1. a-InGaZnO4 with OH coverage of 6.9 nm⁻², surface In atom (bonded to 5 O; 1.4 Å below the surface's top heavy atom): PBEsol ΔSCF on r2SCAN+rVV10 geometries (remark: its lab check passed, but had no case like this; one small patch, and a learned potential made the glass; the surface is metastable, as it has a lower form) ΔBE(In 3d5/2) vs. the substrate peak 0.70 eV